HSE03 predicts that ScNbIn in I4mm, no. 107 has a near-Fermi-level density of states (DOS, window half-width ≈ 0.2 eV) of 0.581 states/eV per atom and an average electron speed at the Fermi level of 3.433 10⁵ m/s.

BLYP gives Ti3W in Pm-3n a near-Fermi-level density of states (DOS, window half-width ≈ 0.2 eV) of 2.120 states/eV per atom.

MS1 gives LaCu₂AsP in I4mm, no. 107 a near-Fermi-level density of states (DOS, window half-width ≈ 0.2 eV) of 0.313 states/eV per atom.

vdW-DF2 gives InSnCu₄ in F-43m, no. 216 (at the lattice parameters of InNbCu₄) a near-Fermi-level density of states (DOS, window half-width ≈ 0.2 eV) of 0.213 states/eV per atom.

PBEsol gives W4CuAl5 in P4/mmm a near-Fermi-level density of states (DOS, window half-width ≈ 0.2 eV) of 0.630 states/eV per atom.

r²SCAN predicts that ZrPd₃Si₂ in P6/mmm, no. 191 has a near-Fermi-level density of states (DOS, window half-width ≈ 0.2 eV) of 0.966 states/eV per atom, a G_Hill of 48.03 GPa, an E_VRH of 131.8 GPa, an elastic stiffness constant C11 of 203.9 GPa, an elastic stiffness constant C12 of 129.2 GPa and an elastic stiffness constant C13 of 155.2 GPa.

MS2 predicts that Co₃PtSi₄ in R3, no. 146 has a near-Fermi-level density of states (DOS, window half-width ≈ 0.2 eV) of 0.437 states/eV per atom.

HSE12s+SOC gives CaLaCd₂ in Fm-3m, no. 225 (at the lattice parameters of CaLaRh₂) a near-Fermi-level density of states (DOS, window half-width ≈ 0.2 eV) of 0.508 states/eV per atom and an average electron speed at the Fermi level of 6.048 10⁵ m/s.

PBEsol predicts that L12 ZrIr₃ in Pm-3m, no. 221 has a near-Fermi-level density of states (DOS, window half-width ≈ 0.2 eV) of 0.691 states/eV per atom, an average electron speed at the Fermi level of 5.212 10⁵ m/s, a G_Hill of 166.5 GPa, an E_VRH of 421.1 GPa, an elastic stiffness constant C11 of 444.8 GPa and an elastic stiffness constant C12 of 224.9 GPa.

AM05 predicts that CGe₂Si₇ in R3m, no. 160 has a near-Fermi-level density of states (DOS, window half-width ≈ 0.2 eV) of 0.062 states/eV per atom.

r2SCAN+rVV10 predicts that LaLu₂Ga₂ in I4/mmm, no. 139 has a near-Fermi-level density of states (DOS, window half-width ≈ 0.2 eV) of 0.520 states/eV per atom.

PBEsol gives Ti₃Ag in P4/mmm, no. 123 a near-Fermi-level density of states (DOS, window half-width ≈ 0.2 eV) of 1.028 states/eV per atom and an average electron speed at the Fermi level of 1.994 10⁵ m/s.

rVV10 gives Hf₂SSe₂Te in P3m1, no. 156 a near-Fermi-level density of states (DOS, window half-width ≈ 0.2 eV) of 0.194 states/eV per atom.

r²SCAN predicts that Mg₃SnS₄ in P4/mmm, no. 123 has a near-Fermi-level density of states (DOS, window half-width ≈ 0.2 eV) of 0.018 states/eV per atom.

r²SCAN gives Co₂Sn₂Ge in P-3m1, no. 164 a near-Fermi-level density of states (DOS, window half-width ≈ 0.2 eV) of 0.549 states/eV per atom.

r²SCAN gives Nb₃Mo₃NiAl in Pmm2, no. 25 a near-Fermi-level density of states (DOS, window half-width ≈ 0.2 eV) of 1.163 states/eV per atom.